Simulation summary

formula & symmetry & method & bulk modulus [GPa] \\
\hline
Ca2Zn2Si3 & Cmcm & r2SCAN & 70 \\
orthorhombic La$_6$BO$_6$N$_3$ & Cmc2$_1$, #36 & r2SCAN & 133 \\
orthorhombic InGa$_4$Sb$_5$ & Imm2, #44 & r2SCAN & 51 \\
monoclinic Co$_2$P$_2$O$_7$ & P2$_1$/c, #14 & r²SCAN+U & 120 \\
LaTeCl & P4/nmm & r2SCAN & 59 \\
trigonal Sc$_9$In$_3$O$_2$ & P-3m1, #164 & r2SCAN & 88 \\
ScNbC2 & R-3m & r2SCAN & 235 \\
triclinic PdV$_2$O$_6$ & P-1, #2 & r²SCAN+U & 38 \\
AgPt2Se3 & P-3m1 & r²SCAN+rVV10 & 72 \\
monoclinic MgTeO$_4$ & P2$_1$/c, #14 & r²SCAN+rVV10 & 151 \\
orthorhombic Li$_2$GeO$_3$ & Cmc2$_1$, #36 & r2SCAN & 76 \\
tetragonal TbMn$_4$Al$_8$ & I4/mmm, #139 & r2SCAN & 96 \\
monoclinic Sr$_3$Al$_2$O$_6$ & Cm, #8 & r2SCAN & 66 \\
monoclinic Pd$_5$Pt$_2$ & C2/m, #12 & r²SCAN+rVV10 & 213 \\
rhombohedral Ag$_2$AuF & R3m, #160 & r2SCAN & 112 \\
UMn & I213 & r2SCAN & 65 \\